Q: What does transition-state theory on r2SCAN+rVV10 give for the reaction [C4H9O3P]H* + HfI4 → [C4H9O3P]HfI3* + HI at a full inhibitor layer of butylphosphonic acid (bound by BuPO3H2 + OH* → PC4H10O3* + H2O; 3.4 per nm²) on a-SiO₂ with an OH site density of 4.1 sites/nm² (1.45 nm² cell, gas at 10 Pa) (remark: not checked against measurements; a chelated product may be lower; one patch of a glass that a learned potential made; the slab has a lower form; with estimated vibrations)?
A: The base-10 logarithm of the reverse rate coefficient in s⁻¹ at 250 °C is 10.8, the Arrhenius activation energy for desorption of the gaseous product at 250 °C is 0.60 eV, the log10 of the attempt frequency for desorption of the volatile product in s⁻¹ at 250 °C is 16.2 and the decadic logarithm of the rate constant for release of the gaseous product from the surface in s⁻¹ at 250 °C is 10.4.

Q: What does transition-state theory on rev-vdW-DF2//r2SCAN+rVV10 give for the reaction HfCp(NMe2)3 → C11H22HfN3* + H* (by C-H scission; HfCp(NMe2)3 = (cyclopentadienyl)tris(dimethylamido)hafnium) at a full inhibitor layer of iodoethane (bound by EtI → C2H5* + I*; 2.7 per nm²), less one molecule per cell, on clean (111) facet of Cu (1.48 nm² cell, gas at 10 Pa) (remark: not checked against measurements; a product has no bond to the surface, and might desorb; with estimated vibrations)?
A: The base-10 logarithm of the reverse rate coefficient in s⁻¹ at 250 °C is 11.0.

Task: estimate the transition-state theory on optB88-vdW//r2SCAN+rVV10 result for the reaction MoCl5 → MoCl4* + Cl* at a full inhibitor layer of butyl(dimethylamino)dimethylsilane (bound by SiMe2(nBu)(NMe2) → SiC8H20N* + ½ H2; 2.0 per nm²), less one molecule per cell, on clean (110) facet of W (1.48 nm² cell, gas at 10 Pa) (remark: not checked against measurements; from a constrained structure, not a true saddle; other bonds change too; with estimated vibrations).
Answer: base-10 logarithm of the reverse rate coefficient in s⁻¹ at 400 °C 9.0

Q: What does transition-state theory on rev-vdW-DF2//r2SCAN+rVV10 give for the reaction [C4H9S]* + WCl5 → Cl* + [C4H9S]WCl4 at a full inhibitor layer of butanethiol (bound by BuSH → C4H9S* + ½ H2; 5.6 per nm²) on clean TiN(100) surface (1.78 nm² cell, gas at 10 Pa) (remark: not checked against measurements; from a constrained structure, not a true saddle; in the adsorbed product the ligand only bridges to the surface; other bonds change too; the reference layer relaxed to a lower form; the top may be a constrained point on the way into the layer; with estimated vibrations)?
A: The base-10 logarithm of the reverse rate coefficient in s⁻¹ at 400 °C is 1.4.

Q: What does transition-state theory on optB88-vdW//r2SCAN+rVV10 give for the reaction MoF6 → MoF5* + F* on clean (0001) facet of Co (0.84 nm² cell, gas at 10 Pa) (remark: r2SCAN+rVV10 missed its lab check on sticking probabilities; other bonds change too)?
A: The base-10 logarithm of the reverse rate coefficient in s⁻¹ at 250 °C is 5.2.

Task: estimate the transition-state theory on r2SCAN+rVV10 result for the reaction O-H* + HfCp(NMe2)3 → O-Hf(C5H5)(NMe2)2* + HNMe2 (HfCp(NMe2)3 = (cyclopentadienyl)tris(dimethylamido)hafnium) at a full inhibitor layer of iodoethane (bound by EtI → C2H5* + I*; 1.7 per nm²) on amorphous HfO2 with 6.7 OH per nm² (1.19 nm² cell, gas at 10 Pa) (remark: not checked against measurements; a spectator ligand has slipped on or left its metal; from a constrained structure, not a true saddle; one patch of a glass that a learned potential made; with estimated vibrations).
Answer: base-10 logarithm of the reverse rate coefficient in s⁻¹ at 250 °C 7.3

Task: estimate the transition-state theory on optB88-vdW//r2SCAN+rVV10 result for the reaction O-H* + RuCpEt(CO)2 → O-RuEt(CO)2* + CpH (RuCpEt(CO)2 = dicarbonyl(cyclopentadienyl)(ethyl)ruthenium) on a-Al₂O₃ with an OH site density of 7.2 sites/nm² (1.11 nm² cell, gas at 10 Pa) (remark: r2SCAN+rVV10 missed its lab check on sticking probabilities; a higher saddle may lie on the way; one patch of a glass that a learned potential made; the slab has a lower form).
Answer: base-10 logarithm of the reverse rate coefficient in s⁻¹ at 250 °C 8.8 and decadic logarithm of the reaction probability per incident molecule at 250 °C -6.7

Task: estimate the transition-state theory on rev-vdW-DF2//r2SCAN+rVV10 result for the reaction C4H11OSi* + H2O → SiMe3(OMe) + OH* at a full inhibitor layer of methoxytrimethylsilane (bound by SiMe3(OMe) → SiC4H11O* + ½ H2; 2.5 per nm²) on clean (0001) facet of Ru (1.57 nm² cell, gas at 10 Pa) (remark: r2SCAN+rVV10 missed its lab check on layers' densities and losses; some of the layer's molecules broke further as it was packed).
Answer: base-10 logarithm of the reverse rate coefficient in s⁻¹ at 250 °C 6.6, Arrhenius activation energy for desorption of the gaseous product at 250 °C 0.59 eV, decadic logarithm of the rate constant for release of the gaseous product from the surface in s⁻¹ at 250 °C 12.7 and decadic logarithm of the reaction probability per incident molecule at 250 °C -7.1

Task: estimate the transition-state theory on HSE06-D3(BJ)//r2SCAN+rVV10 result for the reaction N-H* + SiPh(OMe)3 → N-SiPh(OMe)2* + MeOH (SiPh(OMe)3 = trimethoxy(phenyl)silane) on NH₂/NH-terminated amorphous Si₃N₄ (4.3 NH₂/nm², 4.3 NH/nm²) (1.16 nm² cell, gas at 10 Pa) (remark: r2SCAN+rVV10 missed its lab check on sticking probabilities; its edge-sharing tetrahedra may be unusually reactive; one patch of a glass that a learned potential made; the slab has a lower form).
Answer: base-10 logarithm of the reverse rate coefficient in s⁻¹ at 250 °C 2.9 and decadic logarithm of the reaction probability per incident molecule at 250 °C -9.6

Q: What does transition-state theory on r2SCAN+rVV10 give for the reaction Mo(C6H6)2 → C12H11Mo* + H* (by C-H scission) at a full inhibitor layer of bis(dimethylamino)dimethylsilane (bound by SiMe2(NMe2)2 → SiC6H17N2* + ½ H2; 2.0 per nm²), less one molecule per cell, on clean (110) facet of Mo (1.54 nm² cell, gas at 10 Pa) (remark: not checked against measurements; an unconfirmed saddle; its electronic state is in doubt; the inhibitors move aside, over an unknown barrier; with estimated vibrations)?
A: The base-10 logarithm of the reverse rate coefficient in s⁻¹ at 250 °C is 11.3.